NbSi (Cmmm, orthorhombic) by r2SCAN meta-GGA => frequency of the lowest Γ-point optical mode (negative values denote imaginary frequencies) -73.66 cm^-1
zinc-blende AlAs, +2.25% equibiaxial strain in (001), other strain components zero by revPBE => calculated E_g (direct) 1.654 eV; vs measured: unstrained AlAs (F-43m): smallest direct gap = 3.02 eV (298 K, at zone centre)
AuCl (P6₃/mmc, hexagonal) by DFT (PBEsol) (remark: doubtful: it relaxed to a cell whose proportions differ from the given one's by over 8%) => volume 25.7 Å^3/atom
MnFePd₆ (Fm3̄m, cubic) by r2SCAN meta-GGA => stiffness matrix element C44 91.83 GPa, maximum atom-resolved spin moment 4.159 Bohr magnetons, Hill-averaged Poisson ratio 0.333, aggregate compressional wave velocity V_P 4.968 km s⁻¹, transverse elastic wave velocity in the polycrystal 2.485 km s⁻¹, θ_D from elastic constants 339.7 K
NiAs₂ (C2/c, monoclinic) by DFT-LDA => Hill shear modulus 54.49 GPa, Hill-averaged Young's modulus 138.1 GPa, Hill-averaged Poisson ratio 0.267, aggregate compressional wave velocity V_P 4.967 km s⁻¹, transverse elastic wave velocity in the polycrystal 2.800 km s⁻¹
ordered Zn₀.₈₇₅Hg₀.₁₂₅S (P3m1, trigonal) by DFT (PBE) => formation energy from the elements -0.71 eV per atom
InAlSeTe (P3m1) by rev-vdW-DF2 => m_e* 0.11 m0
TiMo (Pm3̄m, cubic) by EAM (force field) => volume 16.4 Å^3/atom
Sr₂IrO₂S₂ (Imm2, orthorhombic) by MACE-MPA-0 (machine-learned potential) => formation energy from the elements -1.53 eV per atom
ScSbSeTe₂, 2D form, biaxially strained in plane by +4% by r2SCAN meta-GGA => hole effective mass m_h* harmonically averaged over directions 0.482 m0, total energy per atom referenced to zero strain 24.73 meV/atom, average in-plane stress (tensile positive) 3.070 N/m
GeC (P6₃/mmc, hexagonal), at p = 1.5 GPa by r2SCAN+D3(BJ) (remark: doubtful) => frequency of the lowest Γ-point optical mode (negative values denote imaginary frequencies) 50.92 cm^-1
GaTaSe₄ (P2/m, monoclinic), +3% strain applied along the [001] axis by rev-vdW-DF2 => electronic density of states near the Fermi level (within about 0.2 eV) 0.302 states/eV per atom, total energy per atom referenced to zero strain 5.008 meV/atom, applied uniaxial stress (σ > 0 for tension) 2.212 GPa